Computed values

Calculations on SnCd5SeTe5 [No. 6] with DFT-r2SCAN yield an effective mass of electrons of 0.32 m0.

Calculations on ordered GeSe0.75Te0.25 [No. 6] (-0.8% strain applied along the [010] axis) with rev-vdW-DF2 yield an effective mass of electrons of 0.23 m0.

With r²SCAN+D3(BJ), we obtain for SiCl4 [No. 217] (under 1 GPa) an effective mass of electrons of 0.80 m0.

With r²SCAN+D3(BJ), we obtain for O2ClF [No. 9] (remark: doubtful) an effective mass of electrons of 3.59 m0.

With DFT-PBEsol, we obtain for Ca2AlNbO6 [No. 225] an effective mass of electrons of 0.79 m0.

Calculations on C4H4Br2HgN2 [C2/c] with r²SCAN+D3(BJ) yield an effective mass of electrons of 2.33 m0.

With BEEF-vdW, we obtain for C8H2Cl4O4 [No. 12] (under 3 GPa) an effective mass of electrons of 2.45 m0.

With DFT-r2SCAN, we obtain for Sr3Bi2 [No. 167] an effective mass of electrons of 0.15 m0.

Calculations on NiN4H6O4 [C2/m] (at 6 GPa) with r²SCAN+rVV10 yield an effective mass of electrons of 1.29 m0.

Calculations on TlNiAlF6 [No. 149] ((0001) plane strained biaxially by +3.6%, remaining dimensions unchanged) with mBJ yield an effective mass of electrons of 6.91 m0.

With DFT-PBEsol, we obtain for In2Ga5P7 [R3m] (+3% uniaxial strain along [0001]) an effective mass of electrons of 0.08 m0.

With DFT-PBEsol, we obtain for CsRhS2 [No. 160] an effective mass of electrons of 0.49 m0.

Calculations on LaSn2BiO6 [R-3] (+1.5% uniaxial strain along [11-20], other dimensions held) with optB88-vdW yield an effective mass of electrons of 0.70 m0.

With DFT-r2SCAN, we obtain for ZnVPO6 [No. 8] (remark: doubtful) an effective mass of electrons of 2.32 m0.

With DFT-HSE06, we obtain for RuFeP4 [No. 10] ((001) plane strained biaxially by +2%, remaining dimensions unchanged) an effective mass of electrons of 0.73 m0.

With DFT-PBEsol, we obtain for CsOsF6 [No. 166] an effective mass of electrons of 4.89 m0.

Calculations on Au2AlAsSe4 [I-4] with DFT-PBEsol (remark: doubtful) yield an effective mass of electrons of 0.31 m0.

Calculations on CsHgAlF6 [No. 149] with DFT (LDA) yield an effective mass of electrons of 0.79 m0.

Calculations on Sr2GeS3 [No. 15] with DFT-r2SCAN yield an effective mass of electrons of 0.71 m0.

With rVV10, we obtain for alpha-Bi2SeO5 [Aem2] (+1.8% shear strain between [001] and [100]) an effective mass of electrons of 0.63 m0.

With SG4, we obtain for Be2ZnHg5S8 [C2] an effective mass of electrons of 0.11 m0.

Calculations on BaCdGeS4 [P21/m] with DFT-PBEsol yield an effective mass of electrons of 0.54 m0.

With N12, we obtain for K4AuCuAsP [No. 8] (under 2 GPa) an effective mass of electrons of 0.36 m0.

Calculations on C2P2O6S2 [No. 15] (under 6 GPa) with r²SCAN+D3(BJ) yield an effective mass of electrons of 1.14 m0.

With DFT-r2SCAN, we obtain for SrCu2O2 [No. 141] (ε_biax = +3% in the (100) plane) (remark: doubtful) an effective mass of electrons of 1.29 m0.

Calculations on Cs2LiCrH6 [P-3m1] with PBEsol+SOC yield an effective mass of electrons of 1.43 m0.

With DFT-r2SCAN, we obtain for SrAuO2 [C2/m] an effective mass of electrons of 0.55 m0.

With rev-vdW-DF2, we obtain for GeClI [No. 62] an effective mass of electrons of 0.42 m0.

With vdW-DF3-opt2, we obtain for PbCdSe2 [No. 59] (remark: doubtful: the gap is so narrow that the bands may be inverted) an effective mass of electrons of 0.31 m0.

Calculations on TlInB2O6 [No. 148] (ε_biax = -1% in the (11-20) plane) with DFT-r2SCAN yield an effective mass of electrons of 0.47 m0.

With DFT-r2SCAN, we obtain for Sr3Sc2O5Te [No. 123] an effective mass of electrons of 0.48 m0.

With revTPSS, we obtain for SrPtH4 [No. 71] (sheared by +2.25% between the [001] and [100] axes) an effective mass of electrons of 0.28 m0.